{"compound": "amorphous InGaZnO₄ (a-InGaZnO₄)", "system": "O atom (bonded to 2 In, 1 Ga and 1 Zn; to 1 In, 1 Ga and 1 Zn without the defect; 3.89 Å from the defect) at an O vacancy (charge +2; the missing O was bonded to 2 Ga and 1 Zn; nearest metals Ga at 2.1 Å, Zn at 2.2 Å, Ga at 2.6 Å, Zn at 3.0 Å and In at 3.2 Å)", "method": "LAK on r2SCAN geometries", "remark": "such values missed their lab check; a learned potential made the glass", "¹⁷O NMR quadrupolar coupling parameter C_Q [MHz]": -3.51}
{"compound": "Ni2Si", "space_group": "Pnma", "system": "off-center H on Ni's site, the 4c Ni site whose nearest neighbor is Si at 2.29 Å", "method": "LAK + defect scattering theory", "remark": "not checked against measurements", "direction-averaged residual resistivity per atomic percent in the dilute limit [μΩ cm per at.%]": 12.6}